Calculated properties

LDA gives LiMn2IO6 (No. 146) a highest spin moment of any atom of 4.085 μ_B.
r2SCAN predicts that FeCuC5N6O (I4mm) (+1.2% biaxial strain in the (001) plane) has a highest spin moment of any atom of 0.740 μ_B, an E_strain of 2.957 meV per atom and an avg. in-plane stress (+ = tension) of 1.954 GPa.